DFT results

With PET-MAD-S 1.6 (machine-learned potential), we obtain for IrRhCuSi (space group F-43m, cubic) a GH of 81.81 GPa, an isotropic Young's modulus in the Voigt–Reuss–Hill (VRH) scheme of 220.1 GPa, an elastic stiffness constant C11 of 326.4 GPa, an elastic stiffness constant C12 of 191.5 GPa, an elastic stiffness constant C44 of 93.10 GPa and an isotropic Poisson ratio (VRH) of 0.345.